DFT results

| formula | case | method | remark | highest H vibrational frequency in the harmonic approximation [cm⁻¹] | H Bader charge [e] |
|---|---|---|---|---|---|
| V_O+H complex in a-GaZnO with Ga:Zn = 1:2 | charge: -1, H–Ga bond: 1.55 Å, nearest O to H: 2.77 Å | r2SCAN meta-GGA | a learned potential made the glass; this method's wavenumbers just missed their lab check | 1960 | -0.38 |